Simulation summary

LDA gives Ag_Ir in CaIrPtSi2 (Cmme) (1/6 substitution) an electronic density of states near the Fermi level (within about 0.4 eV) of 0.369 states/eV per atom.
HSE03 predicts that LaScRhSi2 (I-4m2) has an electronic density of states near the Fermi level (within about 0.4 eV) of 0.360 states/eV per atom.
optB88-vdW gives Sr substituting for Ca in CaPd6Bi (P4/mmm) (1 in 4) an electronic density of states near the Fermi level (within about 0.4 eV) of 0.516 states/eV per atom.
r2SCAN predicts that Cs2LaRuO6 (I4/mmm) has an electronic density of states near the Fermi level (within about 0.4 eV) of 0.576 states/eV per atom.